First-principles data

Q: What does r2SCAN give for YMg₃Cu₂ (P6₃/mmc)?
A: The unscreened intraband plasma energy is 4.34 eV, the lowest plasmon energy is 11.97 eV, the localized surface plasmon resonance quality factor −ε1/ε2 at 633 nm is 0.89, the absorptance averaged over the solar spectrum in the opaque limit is 31 %, the visible light transmittance of a 10 nm film is 34 % and the spectral width of the indefinite-permittivity range is 0.00 eV.